Crystal; Functional; Result
trigonal silica(101̄1) with a cesium lead fluoride (110) overlayer, fit 2; r2SCAN+rVV10 with HSE06 band edges; "VBO (CsPbF₃ − SiO₂) 3.82 eV; CBO (CsPbF₃ − SiO₂) -1.28 eV"
La₂TiO₅(100) with a copper indium sulfide (110) overlayer, fit 2; r2SCAN+rVV10 with HSE06 band edges; "VBO (CuInS₂ − La₂TiO₅) 2.22 eV; CBO (CuInS₂ − La₂TiO₅) -1.68 eV"
tetragonal barium titanate (110) with a cobalt(II,III) oxide (110) overlayer, fit 2; r2SCAN+rVV10 with HSE06 band edges; "VBO (Co₃O₄ − BaTiO₃) 0.885 eV; CBO (Co₃O₄ − BaTiO₃) 0.802 eV"
Amm2 KNbO3(100) on F-43m InP(100), fit 2; r2SCAN+rVV10 with HSE06 band edges; "VBO (KNbO₃ − InP) -1.17 eV; CBO (KNbO₃ − InP) 0.737 eV"
gallium(III) selenide (010) with a Ba₂NF(101̄4) overlayer; r2SCAN+rVV10 with HSE06 band edges; "VBO (Ba₂NF − Ga₂Se₃) 0.323 eV; CBO (Ba₂NF − Ga₂Se₃) 0.106 eV"
F-43m BeS(110) on I-42d CuInSe2(110); r2SCAN+rVV10 with HSE06 band edges; "VBO (BeS − CuInSe₂) -1.51 eV; CBO (BeS − CuInSe₂) 1.82 eV"
SrNiF₆(112̄0) with a tungsten diselenide (0001) overlayer; r2SCAN+rVV10 with HSE06 band edges; "VBO (WSe₂ − SrNiF₆) 3.55 eV; CBO (WSe₂ − SrNiF₆) 1.13 eV"
HfPdSn(100) with a magnesium oxide (100) overlayer; r2SCAN+rVV10 with HSE06 band edges; "VBO (MgO − HfPdSn) -2.89 eV; CBO (MgO − HfPdSn) 3.22 eV"
GeAsSe(001) with a tungsten trioxide (001) overlayer; r2SCAN+rVV10 with HSE06 band edges; "VBO (WO₃ − GeAsSe) -2.11 eV; CBO (WO₃ − GeAsSe) -2.72 eV"
zinc selenide (110) with an indium antimonide (110) overlayer; r2SCAN+rVV10 with HSE06 band edges; "VBO (InSb − ZnSe) 1.24 eV; CBO (InSb − ZnSe) -1.01 eV"
BiCuS₂(100) with a silver gallium telluride (110) overlayer; r2SCAN+rVV10 with HSE06 band edges; "VBO (AgGaTe₂ − BiCuS₂) 0.0237 eV; CBO (AgGaTe₂ − BiCuS₂) -0.120 eV"
bismuth oxyselenide (103) with an argon(110) overlayer; r2SCAN+rVV10 with HSE06 band edges; "VBO (Ar − Bi₂O₂Se) -5.65 eV; CBO (Ar − Bi₂O₂Se) 3.81 eV"